DFT results

When the gas-phase reaction ReCp(CO)2(PMe3) → ReCp(CO)2 + PMe3 is calculated with a collision-limit estimate on ωB97M(2)//PBE0-D3(BJ) (remark: not checked against measurements), the log10 of an upper bound on the high-pressure rate constant in s⁻¹ (200 °C) is -14.7, the log10 of an upper bound on the high-pressure rate constant in s⁻¹ (300 °C) is -8.7 and the log10 of an upper bound on the high-pressure rate constant in s⁻¹ (400 °C) is -4.6.
When Li and Ta co-doped wurtzite AlN (16.7% and 16.7% of cation sites, respectively) (σ = 0, single SQS configuration, Al32Li8Ta8N48) is calculated with HSE06 (remark: the same calculation in r2SCAN+rVV10 missed its lab check; functionals disagree widely), the electromechanical coupling kt² is 28.3 %.
When monoclinic HfO2 (P21/c) alloyed with Ce at 6.25% of the metal sites (σ = 0, single SQS configuration, Hf30Ce2O64) is calculated with r²SCAN+rVV10, the monoclinic angle is 99.1 degrees and the volume per cation site is 34.80 Å³.
We ran r²SCAN on HSE06 geometries on a N-for-O substitution (NO) in sapphire (alumina) (charge +2, spin 1/2, about C1 symmetry, nucleus: O with 1 N at 1.44 Å and 3 Al at 1.86 to 2.15 Å, 1.44 Å from the atom with the most spin) and found that its quadrupole coupling eQVzz/h of ¹⁷O is -13.3 MHz and its net spin on the atom (in its Voronoi cell) is 0.061 electrons.